InSb3STe5 [Cm, no. 8] | r2SCAN+rVV10 | bulk modulus B 28 GPa
LaLuCu2O4 [P-3m1, no. 164] | GAM | minimum optical phonon frequency ω_min at the Γ point (imaginary modes negative) 21.99 cm⁻¹
K2MgI4 [Cmmm, no. 65] | GGA-PBEsol | bulk modulus B 11 GPa
La2NiCdO6 [R-3] | LDA (remark: doubtful) | reciprocal of the direction-averaged inverse hole effective mass 3.348 m₀
InGa2Al3N6 [P3m1, no. 156] | GGA-PBEsol | bulk modulus B 183 GPa
NaGaPH [P6_3mc, no. 186] | DSH | computed band gap Eg 3.13 eV
VSiCSn [Pmm2, no. 25] | r²SCAN | density 4.803 g/cm^3 | mean nearest-neighbour distance 2.214 Å | lattice parameter along the a axis 3.241 Å | length of lattice vector b 3.416 Å | lattice parameter c 13.10 Å | average distance from the V site to its 4 nearest neighbors 2.610 Å
Ge2Si3C7 [Amm2, no. 38], at 2 GPa | rev-vdW-DF2 | mean atomic volume 12.7 Å^3/atom
Ba2MgF6 [I4/mmm, no. 139] | GGA-PBEsol | C33 83.24 GPa | C44 34.78 GPa | isotropic Poisson ratio (VRH) 0.276 | longitudinal acoustic velocity (polycrystalline average) 4.615 km/s | transverse sound velocity vt of the polycrystalline aggregate 2.568 km/s | elastic Debye temperature θD 347.4 K
Mo3Ru3Ga2 [R3m, no. 160], +3% biaxial strain in the (0001) plane | optB86b-vdW | D(E) averaged from about 0.2 eV below to about 0.2 eV above EF 0.458 states/eV per atom
CaIrInSn [Cmc2_1, no. 36], at 2 GPa | optB88-vdW | D(E) averaged from about 0.2 eV below to about 0.2 eV above EF 0.455 states/eV per atom
Pt2AuAl [P4/mmm, no. 123] | LDA | D(E) averaged from about 0.2 eV below to about 0.2 eV above EF 0.253 states/eV per atom